Q: What does r2SCAN+rVV10 give for a free-standing (100) film of 3 cation layers cut from polar orthorhombic (Pca21) HfO2 (polar axis c, bare) (remark: not checked against measurements; it may have no barrier to the lower form; only metastable)?
A: The mean cation Bader charge in cation layer 1 (counted from the surface, mean of both faces) is 2.57 e and the mean cation Bader charge in cation layer 2 (counted from the surface, mean of both faces) is 2.64 e.

Q: What does HSE06 at r2SCAN's lattice give for the Li–H complex (Li_Ga–H_i) in β-Ga2O3 (charge +1, at a 4-fold site of Ga, Cs symmetry, local vibrational mode: the highest of 2 found about its light atoms, mainly a stretch of O-H) (remark: further local modes may be missing)?
A: The harmonic wavenumber is 3740 cm-1.